{"compound": "AlN", "system": "Ga–Mg complex (Ga_Al–Mg_Al), in the q = -1 charge state", "method": "DFT-r2SCAN", "atoms-in-molecules (AIM) charge of one aluminum atom 3.8 Å from the defect's center [e]": 2.41, "mean Bader charge on 2 Al atoms at 4.4 Å from the defect centre [e]": 2.41}
{"compound": "a-Al₂O₃ (7.2 OH/nm²)", "system": "surface Al atom (bonded to 4 O; 3.0 Å below the adsorbate-free surface's top heavy atom) beside reacted Zr(NEtMe)4 (turned into C12H33N4Zr (with H from the slab, on O)), at a coverage of 0.45/nm²", "method": "r²SCAN on r²SCAN+rVV10 geometries", "remark": "one small patch, and a learned potential made the glass; the surface is metastable, as it has a lower form; other products may be lower", "ground-state Bader charge of Al [e]": 2.48, "Q_Bader of Al (final state, incl. core-hole charge) [e]": 2.94}
{"compound": "bare Rh(111)", "system": "Al atom (bonded to N, and to 3 Rh of the surface) of intact adsorbed AlH3(NMe3), coverage 1.01 per nm²", "method": "r²SCAN on r²SCAN+rVV10 geometries", "remark": "partly dissociated, with a bond stretched by over 18%", "ground-state Bader charge of Al [e]": 2.19, "Q_Bader of Al (final state, incl. core-hole charge) [e]": 1.55, "extra electrons in the adsorbate's Bader volumes with the core hole relative to the ground state (overestimate of charge transfer)": 1.58}
{"compound": "clean (111) surface of aluminum", "system": "surface Al atom (bonded to 6 Al, and to Cl of the adsorbate; 0.3 Å above the adsorbate-free surface's top heavy atom) beside the adsorbed product of the step SiH2Cl* → SiH2* + Cl* (earlier: SiH2Cl2 dissociates at its bond to Cl), at a coverage of 0.91/nm²", "method": "r²SCAN on r²SCAN+rVV10 geometries", "remark": "the product may have lower forms", "ground-state Bader charge of Al [e]": 0.79, "Q_Bader of Al (final state, incl. core-hole charge) [e]": -0.48}